DFT results

With DFT (r2SCAN), we obtain for an As-on-O substitution in TiO₂-II (1 in 32) a lattice parameter along the a axis of 4.556 angstrom, a unit-cell parameter b of 5.608 angstrom, a c-axis length of 4.971 angstrom and a volume change per atom of 3.454 %.
Calculations on SrPdNiSb₂(100) surface (P4/nmm) (9.0 Å film) with DFT (LDA) yield a D(E) averaged from about 0.2 eV below to about 0.2 eV above EF of 0.538 states/eV per atom.
With hybrid DFT (HSE06), we obtain for the (110) surface of MnRuNiGa (F-43m) (4.1 Å film) (remark: doubtful: it includes the strain energy of another functional's geometry) a specific surface energy of 1.82 J m-2.
Calculations on an As-on-S substitution in HgTl₄S₂ (P1̄) (1 in 10) with hybrid DFT (HSE06) yield a calculated widest gap in the density of states around EF of 0.457 eV and a calculated E_LUMO − E_HOMO of 0.000 eV.
Calculations on KInH (R3̄m) with PET-MAD-S 1.6 (machine-learned potential) yield a C44 of 9.06 GPa, an isotropic Poisson ratio (VRH) of 0.235, an aggregate compressional wave velocity VP of 3.317 km s⁻¹, a transverse sound velocity vt of the polycrystalline aggregate of 1.953 km s⁻¹ and a Debye temperature ΘD from the average sound velocity of 217.7 K.
Calculations on a Fe-on-Al substitution (11-fold site) in δ-Pd₂Al₃ (1 in 18) with DFT (r2SCAN) yield a substitution energy E_sub of 1.96 eV.
With hybrid DFT (HSE06), we obtain for a neutral As-on-In antisite (site 5 of 5) in In5GaP4As2 (P3m1) (36-atom cell, from the pure elements) (remark: doubtful: it includes the strain energy of another functional's geometry) a ΔEf of 2.30 eV.
Calculations on a sheet of RhPoAt (C2/m) (2 layers) with N12-SX yield a calculated direct band gap of 1.299 eV.
With DFT-PBEsol, we obtain for BaSrZrS₂Te₂ (Cmcm) an average volume per atom of 29.6 A^3/atom.
With DFT (r2SCAN), we obtain for a Ni-on-Ru substitution (next to 2 Mo, 5 Ru, 2 Ta and 4 W) in Ta₂W₂MoRu₅ (P2/m) (1 in 15) a D(E) averaged from about 0.4 eV below to about 0.4 eV above EF of 0.607 states/eV per atom.
With MACE-MPA-0+D3(BJ) (machine-learned potential), we obtain for Ga2GeS (I-42d) (remark: without LO-TO splitting) a maximum zone-center phonon frequency (no LO-TO splitting) of 262 1/cm.
Calculations on SrCaMg4As2P2 (Cmmm) with DFT (r2SCAN) yield an effective mass of electrons of 0.30 mₑ.
Calculations on a neutral N interstitial in Ta₂W₃Mo₂ (C2/m) (28-atom cell, from the pure elements) with optB88-vdW (remark: doubtful: it includes the strain energy of another functional's geometry) yield a ΔEf of -0.59 eV.
With PET-OMat-S (machine-learned potential), we obtain for a neutral Ni-on-Co antisite in Rb₂Co₂NiS₄ (Fmmm) (36-atom cell, from the pure elements) a ΔEf of -0.11 eV.
Calculations on Fe₁₃Si₂(001) surface (C2/m) (14.0 Å film) with DFT-PBEsol yield a calculated electronic band gap of 0.00 eV.
With hybrid DFT (HSE06), we obtain for Ge substituting for Ga in La5Ru3Ga2 (I213) (1 in 8) a substitution energy E_sub of -0.33 eV.
With r2SCAN+SOC, we obtain for RbTlI₂ (R3̄m) (remark: doubtful: it includes the strain energy of another functional's geometry) a ΔHf of -1.31 eV per atom.
With r2SCAN+rVV10, we obtain for an atomically thin sheet of AlOCl (Pca2₁) (2 layers) a directionally averaged hole effective mass (harmonic mean) of 1.364 mₑ.
With DFT (LDA), we obtain for SrNiF₄(010) surface (Cmc2₁) (7.2 Å film) (remark: not the ground state) a largest single-site spin moment (m_max) of 1.664 μB.
Calculations on a neutral Mg interstitial in Mg5Rh4In (P4/mmm) (40-atom cell, from the pure elements) with DFT-PBEsol yield a ΔEf of 2.81 eV.
With DFT-PBEsol, we obtain for Ag₂ZnSiS₂Se₂ (P1) an effective mass of electrons of 0.14 mₑ.
Calculations on a neutral N interstitial in YPdAs (P4/nmm) (24-atom cell) with DFT (r2SCAN) yield a D(E) averaged from about 0.4 eV below to about 0.4 eV above EF of 0.304 states/eV per atom.
Calculations on the (11-20) surface of Cd2HgSe2Te (P3m1) (4.4 Å film) with hybrid DFT (HSE06) yield a calculated direct band gap of 2.488 eV.
Calculations on CsBeCl₃(110) surface (C2/m) (20.9 Å film) with hybrid DFT (HSE06) yield an IP of 7.40 eV.
Calculations on Ga₃NAsSb(010) surface (Cm) (7.6 Å film) with hybrid DFT (HSE06) yield a calculated electronic band gap of 1.69 eV.
With PET-OMat-S (machine-learned potential), we obtain for Ti₂Ga₅(100) surface (P4/mbm) (18.1 Å film) a specific surface energy of 1.40 J m-2.
Calculations on Sn substituting for In in SrPtIn (P31m) (1 in 9) with DFT (r2SCAN) yield a lattice parameter along the a axis of 7.671 angstrom, a c-axis length of 4.309 angstrom, an average bond length at the dopant site (12 nearest neighbors) of 3.237 angstrom and a volume change per atom of -0.115 %.
Calculations on Mo substituting for Nb (next to 12 Co, 1 Nb and 3 Pt) in Nb3Co8Pt (P3m1) (1 in 9) with DFT-PBEsol (remark: not the ground state) yield a lattice parameter along the a axis of 4.665 angstrom, a c-axis length of 7.637 angstrom, an average bond length at the dopant site (16 nearest neighbors) of 2.750 angstrom and a volume change per atom of -0.419 %.
With hybrid DFT (HSE06), we obtain for ordered VNi₅As₀.₅P₀.₅ (I4/mmm) (remark: doubtful: it includes the strain energy of another functional's geometry) an energy of mixing ΔE_mix (reference states: VNi₅As and VNi₅P, both in space group P4/mmm) of 0.268 meV/atom.
Calculations on a Fe-on-Si substitution in alpha-cristobalite SiO₂ (12.5% Fe) with DSH yield a calculated E_LUMO − E_HOMO of 3.932 eV, a net spin magnetic moment per cell of 4 μB and a largest single-site spin moment (m_max) of 4.222 μB.
Calculations on Co₃Ga₂SnGe (C2/c) with hybrid DFT (HSE06) (remark: doubtful: it includes the strain energy of another functional's geometry) yield an energy of mixing ΔE_mix (reference states: Co₃Ga₂Ge₂ and Co₃Ga₂Sn₂, both in space group Immm) of -32.61 meV/atom.
With DFT (r2SCAN), we obtain for a Cl-on-Se substitution in Pd₅ZnSe (P4/mmm) (1 in 4) a D(E) averaged from about 0.4 eV below to about 0.4 eV above EF of 0.419 states/eV per atom.